Simulation summary

## amorphous SiO₂ with a surface OH density of 4.1 nm⁻², band of the Si-O stretch of O bonded to Hf and Si (mixed with the Si-O stretch of OH bonded to Si; antisymmetric Hf-O stretch of O bonded to Hf and Si; the lower in wavenumber of 2 such; one mode per cell) at the reacting site after the step O-H* + O-HfBr3* → (O)2HfBr2* + HBr (earlier: HfBr4 binds at O-H and loses Br as HBr), A_cell = 1.5 nm²
r2SCAN+rVV10 results
remark: one small patch, and a learned potential made the glass; the product may have lower forms
avg. bond length (stretching bonds): 1.616 angstrom
Cartesian force constant of the bonded pair projected onto the bond axis: 24.7 eV/Å²
relative weight of the specified vibration in the band: 44 %